Computed values

r²SCAN gives heavily boron-doped 3C-SiC (F-43m, doping concentration 1.8×10²¹ cm⁻³, 3.7% Si-site substitution) (periodic array of neutral dopants, at the undoped r2SCAN lattice, no spin-orbit coupling) (remark: not checked against measurements) a ratio of doped to pristine band group velocity at the Fermi level, with supercell folding corrected for of 1, an unfolded spectral weight at the Fermi level of 95 %, a B contribution to the band at the Fermi level of 2.0 % and a site-projected band weight at the Fermi surface (replaced atom, before doping) of 1.0 %.
HSE06//r²SCAN+rVV10 gives the removal of one surface atom as Ge(g) on Ge(100)-p(2×2) + 6.3 N/nm², adsorbed on the bare buckled-dimer surface (1.28 nm² cell) (remark: not checked against measurements; a rebuilt layer, which a real surface needn't reach; an upper bound) an energy cost of removal at the easiest site found, with any ligands abstracted from the surface of 5.23 eV.
PBEsol predicts that the Σ21 (111) twist grain boundary in diamond-cubic Si (remark: from thin grains and few k-points, so it can be tenths of an eV off) has a topmost occupied level with respect to the bulk VBM of 0.01 eV and an energy of the lowest empty state relative to the bulk conduction-band edge of 0.20 eV.
PBE0-D3(BJ)//ωB97X-D3(BJ) predicts that the ionizing collision of an electron with a free GaH3(OH2) molecule producing GaH2(OH2) + H⁺ + 2e (remark: not checked against measurements) has a reaction threshold energy from thermochemistry at 0 K of 17.00 eV.
LDA gives perovskite SrHfO3 with 2 Ta for Hf and 1 Sr vacancy in 8 formula units (lowest arrangement found, stress-free, space group P1, pseudocubic axes a ≤ b ≤ c) (remark: not checked against measurements; the cell is polar, so this may be a frozen ferroelectric's response; includes local shifts around the defects) a formal-charge ionic polarization of 3.9 μC/cm2.
r²SCAN gives an O atom (bonded to 3 Ga; to 2 Ga and 1 Zn without the defect; 2.62 Å from the defect) at interstitial H (charge -1; as a hydroxyl; nearest metals Ga at 2.5 Å, Ga at 2.6 Å, Ga at 2.6 Å, Ga at 2.7 Å and Ga at 2.8 Å) in amorphous Ga-Zn oxide (Ga:Zn = 5:1) (remark: such values missed their lab check; a learned potential made the glass; metals trap two of the electrons, and in HSE06 such forms are almost never as stable as charge +1) a nuclear quadrupole coupling constant C_Q of ¹⁷O of 4.26 MHz and an EFG asymmetry parameter η of 0.60.
LAK on r²SCAN geometries gives an O atom (bonded to 2 Ga and 2 Zn at 1.87 to 2.13 Å) in amorphous 1:3:6 indium-gallium-zinc oxide (defect-free, quenched sample 1) (remark: such values missed their lab check; a learned potential made the glass) a nuclear quadrupole coupling constant C_Q of ¹⁷O of 3.99 MHz.
ωB97M-V//r²SCAN+rVV10 gives aniline adsorbed on hydroxylated wurtzite ZnO(10-10), with 3.0 terminal OH, 3.0 bridging OH and 3.0 H2O per nm² (coverage 0.75 per nm², intact) (remark: not checked against measurements) an adsorbate binding energy Eb (more negative = stronger binding) of -0.79 eV.
HSE06 predicts that germanium dangling bond with two Ge neighbors and one O neighbor, near the interface between Ge(001) and GeO2 (0.9 Å into the Ge from interface 1, total charge 0, reaction: Ge-H + H2O → Ge-OH + H2) (remark: one path at one site in one model; an end point may not be fully relaxed; more than one step, with one saddle converged; not checked against measurements) has an E(TS) w.r.t. isolated passivated site (q = 0) + gas-phase H2O of 1.48 eV.
CCSD(T)//ωB97X-D3(BJ) gives gaseous NbO(NH2)3 (name: triamidooxoniobium) (remark: not checked against measurements) a vertical electron detachment energy of the anion of 0.98 eV.
B2GP-PLYP-D3(BJ)//ωB97X-D3(BJ) gives the gas-phase dissociation ZnMe2(OMe2) → ZnMe2 + Me2O (remark: not checked against measurements) a bond dissociation energy (BDE) at 0 K of 0.25 eV.
r²SCAN+rVV10//rev-vdW-DF2 gives splitting of chemisorbed RuHF4 into adsorbed RuF4 and a hydrogen adatom on Al-terminated RuAl(100) (remark: this method puts whole depositions too far uphill) an energy of reaction with all species adsorbed separately of -0.15 eV.
PBE0-D3(BJ)//ωB97X-D3(BJ) predicts that the gas-phase dissociative ionization e⁻ + Si(NH2)(OMe) → Si(OMe)⁺ + NH2 + 2 e⁻ (remark: not checked against measurements) has a reaction threshold energy from thermochemistry at 0 K of 10.67 eV.
B2GP-PLYP-D3(BJ)//ωB97X-D3(BJ) gives the reaction BaF2(g) + e⁻ → BaF⁺(g) + F(g) + 2e⁻ (remark: not checked against measurements) a reaction threshold energy from thermochemistry at 0 K of 10.74 eV.
CCSD(T)//ωB97X-D3(BJ) predicts that dissociative electron attachment to gas-phase WOCl4 yielding WCl4⁻ + O (remark: not checked against measurements; a large triples correction) has a reaction threshold energy from thermochemistry at 0 K of 3.93 eV.
r²SCAN+rVV10 predicts that a Si atom (in C2H6Si; bonded to 2 C, and to 3 Co of the surface) of reacted SiMe3Cl (split into C2H6Si (on Co), CH3 (on Co) and Cl (on Co)) on bare Co(0001) surface (coverage 1.19 per nm²) (remark: other products may be lower) has a minimum bond distance r_min(Si–C) of 1.89 Å, a maximum Si–C bond length of 1.90 Å, a d_min(Si_ads–Co_surf) of 2.26 Å, a max. Si-Co bond length (adsorbate-substrate) of 2.50 Å and a height above the topmost non-hydrogen atom of the adsorbate-free surface of 1.9 Å.
r²SCAN+rVV10 with PBEsol's Born charges and ε∞ predicts that Zr-doped Sr2TiO4 (Ruddlesden-Popper phase, 2 Ti replaced per 4 formula units) (lowest arrangement found, stress-free, space group P21/c, the ideal Ruddlesden-Popper cell's axes a ≤ b, single domain at 0 K and fixed strain) (remark: this method missed its lab check) has a dielectric constant along b between fields of ±1 MV/cm of 39.7, an induced dielectric polarization P_ind (E ∥ b, 1 MV/cm) of 3.43 μC/cm2 and a stored energy density U under an electric field of 1 MV/cm along b of 1.71 J/cm³.
r²SCAN gives interstitial Mo in a-SiN:H with 20 at.% H (charge +1, mean over cells) (remark: not checked against measurements; the glass is a bond-switching model; a lower path may be missing; an electronic state is unsure; a saddle is unconfirmed) a barrier for 10 Å migration out of its deepest site of 2.93 eV.
DD-r²SCAN gives Si on Al's site next to interstitial H in alpha-Al2O3 (space group R-3c) (in its lowest form at each charge) (remark: not checked against measurements) a P_min (q = 0), lowest principal value of the elastic dipole tensor Pij (P > 0 for expansion) of -0.2 eV, an intermediate eigenvalue of the elastic dipole tensor in charge state 0 (positive for lattice expansion) of 7.3 eV and a highest principal component of the elastic dipole tensor, P_max (charge state 0, positive for expansion of the host) of 25.4 eV.
HSE06-D3(BJ)//r²SCAN+rVV10 predicts that the reaction PH3(g) → PH2* + H* (dissociative adsorption; PH2 goes to the Ga atom and H to the As atom) at two bonded surface atoms (bare Ga and bare As) on clean GaAs(110) (1.35 nm² cell) (remark: r2SCAN+rVV10 missed its lab check on barriers) has an activation energy from the adsorbed state of 1.44 eV, an energy of the transition state above the separated reactants of 0.48 eV and an activation energy for the back reaction of 1.19 eV.
RPBE + defect scattering theory gives Al vacancy in ScAl (space group Pm-3m) (remark: not checked against measurements) a dρ_0/dc (c → 0) of 9.99 μΩ cm per at.%.
DD-PBE0 gives the O-site Cl dopant in amorphous InGaZnO (In/Ga/Zn = 2/1/2) (at an O site originally bonded to Ga at 1.94 Å, Zn at 1.98 Å, Zn at 1.99 Å, In at 2.22 Å) (remark: a learned potential made the glass; not checked against measurements; one site in one model; includes a lasting rearrangement of the glass) an E_CBM - E(1+/1-) of -0.52 eV.
B2GP-PLYP-D3(BJ)//ωB97X-D3(BJ) predicts that the process e⁻ + TiF(NH2) → TiF⁻ + NH2 (DEA, gas phase) (remark: not checked against measurements) has a reaction threshold energy from thermochemistry at 0 K of 3.13 eV.
PBEsol on r²SCAN+rVV10 geometries predicts that lead substituted on the hafnium site at the 180° domain wall on (010) in ferroelectric Pca2_1 Hf0.5Zr0.5O2 (with the tetragonal pattern reversed and the polar layers in register, which is locally Pbca, cations ordered in planes that alternate along c, charge 0, defect at (0, 0, 0) of the non-polar parent's cell, one defect per 53 Å² of wall, wall moving with oxygen crossing the cation plane) (remark: not checked against measurements) has a domain-wall step barrier through the defect, easier direction of 0.785 eV, a barrier to the wall stepping through the defect in the less favorable direction of 0.816 eV, an overall energy barrier for the domain wall to pass the defect, easier direction of 0.802 eV, an Ea for domain-wall motion past the defect (overall, hard direction) of 0.816 eV and a domain-wall motion barrier without the defect, for the same wall area of 0.729 eV.